First-principles data

ωB97X-D3(BJ) predicts that Cu(Me-amd) + NH2 → Cu(CH3NC(CH3)NCH2) + NH3 in the gas phase (Me-amd: N,N'-dimethylacetamidinate) has a Hirshfeld charge on the Cu in the first product of 0.34 e, a N-H distance (new bond in the second product) of 1.01 Å, a N-H Mayer bond order (new bond in the second product) of 1.00 and a Hirshfeld charge on the N in the second product of -0.33 e.
ωB97X-D3(BJ) predicts that Cu(dmap)2 + OH → Cu(CH3N(CH3)CHCH(CH3)O)(dmap) + H2O in the gas phase (dmap: 1-dimethylamino-2-propoxide) has a Hirshfeld charge on the Cu in the first product of 0.47 e, a O-H distance (new bond in the second product) of 0.96 Å, a O-H Mayer bond order (new bond in the second product) of 1.00 and a Hirshfeld charge on the O in the second product of -0.33 e.